{"formula": "CaCuAs₂", "sg": "No. 62", "xc": "r2SCAN", "density of electronic states at εF [per eV per atom]": 0.50}
{"formula": "YAsS3", "sg": "Ama2", "xc": "r2SCAN+rVV10", "elastic stiffness constant C11 [GPa]": 76.4, "elastic stiffness constant C12 [GPa]": 18.7, "elastic stiffness constant C13 [GPa]": 13.7, "elastic stiffness constant C22 [GPa]": 42.2, "elastic stiffness constant C23 [GPa]": 25.9, "elastic stiffness constant C33 [GPa]": 21.5}
{"formula": "SrRu₂Ga₃", "sg": "No. 63", "xc": "r2SCAN", "plasma frequency [eV]": 3.28, "RMS Fermi velocity [×10⁵ m/s]": 3.80, "ρλ [×10⁻¹⁶ Ω m²]": 19.4, "ωp,min [eV]": 2.34, "ωp,max [eV]": 3.94, "product of resistivity and electron mean free path along the most favourable axis [×10⁻¹⁶ Ω m²]": 13.3}
{"formula": "Sc5TaC4", "sg": "C2/m", "xc": "r2SCAN", "ε2^inter(3 eV)": 8.2, "ε2^inter(5 eV)": 7.5}